- PbSnSe2 in P4/mmm: PET-OMAD-S (machine-learned potential) softest optical mode frequency at q = 0 (negative if unstable) -43.65 1/cm